Calculated properties

1. SiC in Cmmm, at 8 GPa: r2SCAN+D3(BJ) longest distance from C to its first shell of neighbours 1.364 Å, change in volume -6.494 %
2. CGeSi in Imm2, orthorhombic, under uniaxial strain of +3% in the [100] direction: r2SCAN longest distance from C to its first shell of neighbours 2.047 Å, mean transverse strain -0.532 %
3. C₆N₄ in P2₁/c, monoclinic, P = 1.5 GPa: r2SCAN+D3(BJ) longest distance from C to its first shell of neighbours 1.415 Å, change in volume -9.997 %
4. C₃Mg₂ in Pnnm, orthorhombic, -2.4% equibiaxial strain in (001): r2SCAN longest distance from C to its first shell of neighbours 1.319 Å, strain normal to the (001) plane 2.216 %
5. CGe₇ in Amm2, orthorhombic, -0.8% equibiaxial strain in (001): r2SCAN longest distance from C to its first shell of neighbours 2.232 Å, strain normal to the (001) plane 0.599 %